At the PBE0-D3(BJ)//ωB97X-D3(BJ) level, the gas-phase oxidative addition Ru(Me-amd)2(CO) + CH3OH → RuH(Me-amd)2(CH3O)(CO) (Me-amd: N,N'-dimethylacetamidinate) (remark: the same calculation in ωB97M-V missed its lab check on transition metals' reaction enthalpies; the path may end in a higher isomer of the product) shows a reaction enthalpy at 298 K of 27.8 kJ/mol.
According to PW6B95-D3(BJ)//ωB97X-D3(BJ), the oxidative addition reaction RuCl2(CO)2 + N2H4 → Ru(NH2)2Cl2(CO)2 in the gas phase (remark: the same calculation in ωB97M-V missed its lab check on transition metals' reaction enthalpies) has a reaction enthalpy at 298 K of -74.3 kJ/mol.
According to r²SCAN-D4//ωB97X-D3(BJ), the gas-phase reaction MoCp2 + C6H5OH → MoH(OC6H5)Cp2 (second reactant: a molecular model of a phenolic hydroxyl; surface modeled: an oxidised carbon mask, or a resist) (remark: not checked against measurements) has a reaction enthalpy at 298 K of -126.2 kJ/mol.
According to r²SCAN-D4//ωB97X-D3(BJ), the gas-phase protolysis Sb(N(CH3)2)3 + HI → Sb(N(CH3)2)2I + HN(CH3)2 has a reaction enthalpy at 298 K of -103.0 kJ/mol.
At the r²SCAN-D4//ωB97X-D3(BJ) level, the abstraction reaction CuCl(g) + GeH3(g) → Cu(g) + GeH3Cl(g) (remark: the same calculation in ωB97M-V missed its lab check on transition metals' reaction enthalpies) shows a reaction enthalpy at 298 K of -37.4 kJ/mol.
At the CCSD(T)//ωB97X-D3(BJ) level, the gas-phase insertion pathway from SiH2I2 + SiF2 to SiHF2SiHI2 shows a reaction enthalpy at 298 K of -125.7 kJ/mol.
According to PW6B95-D3(BJ)//ωB97X-D3(BJ), the gas-phase oxidative addition Ir(acac)(cod) + SiH2Cl2 → IrH(SiHCl2)(acac)(cod) (acac: acetylacetonate, cod: 1,5-cyclooctadiene) (remark: the same calculation in ωB97M-V missed its lab check on transition metals' reaction enthalpies) has a reaction enthalpy at 298 K of -69.3 kJ/mol.
At the PBE0-D3(BJ)//ωB97X-D3(BJ) level, the gas-phase oxidative addition Pt(CH3)2(cod) + SiH2Cl2 → Pt(SiH2Cl)(CH3)2(cod)Cl (cod: 1,5-cyclooctadiene) (remark: the same calculation in ωB97M-V missed its lab check on transition metals' reaction enthalpies) shows a reaction enthalpy at 298 K of 26.6 kJ/mol.
According to CCSD(T)//ωB97X-D3(BJ), the gas-phase abstraction reaction of TaCl5 with GeH3 to give TaCl4 and GeH3Cl (remark: the same calculation in ωB97M-V missed its lab check on transition metals' reaction enthalpies; strong spin-orbit coupling is left out) has a reaction enthalpy at 298 K of -54.8 kJ/mol.
According to PBE0-D3(BJ)//ωB97X-D3(BJ), the gas-phase oxidative addition Rh(EtCp)(CO) + CH4 → RhH(EtCp)(CH3)(CO) (remark: the same calculation in ωB97M-V missed its lab check on transition metals' reaction enthalpies) has a reaction enthalpy at 298 K of -72.5 kJ/mol.
According to r²SCAN-D4//ωB97X-D3(BJ), the vapor-phase ligand metathesis of MoOF4 with SiCl4 giving MoOClF3 and SiCl3F (remark: not checked against measurements) has a reaction enthalpy at 298 K of -33.5 kJ/mol.
At the PBE0-D3(BJ)//ωB97X-D3(BJ) level, the gas-phase abstraction Cu(P(CH3)3)(acac) + CH3 → Cu(CH3C(O)CHC(CH2)O)(P(CH3)3) + CH4 (acac: acetylacetonate) (remark: the same calculation in ωB97M-V missed its lab check on transition metals' reaction enthalpies) shows a reaction enthalpy at 298 K of -46.4 kJ/mol.